With r²SCAN, we obtain for Pt$_{3}$Zn$_{5}$Sn$_{2}$ (I$\bar{4}$3m) an energy of formation of -0.38 eV per atom.

Calculations on Sn3(PO4)P (P3) with r²SCAN+rVV10 yield an energy of formation of -1.25 eV per atom.

Calculations on Sr2LaGaS5 (Pna21, No. 33) with r²SCAN yield an energy of formation of -1.98 eV per atom.

Calculations on ScTa$_{6}$Ge (Pmma) with r²SCAN yield an energy of formation of -0.22 eV per atom.

With r²SCAN, we obtain for K$_{2}$Na$_{3}$B$_{3}$ (P4/mmm) (NM calculation) an energy of formation of 0.00 eV per atom.

Calculations on Ba$_{2}$Mn$_{2}$Fe$_{7}$AlO$_{16}$ (P2) with r²SCAN+U yield an energy of formation of -2.12 eV per atom.

Calculations on BaFeO2 (P3121) with r²SCAN+U yield an energy of formation of -2.21 eV per atom.

With r²SCAN, we obtain for BAsO3Se (P21) an energy of formation of -1.57 eV per atom.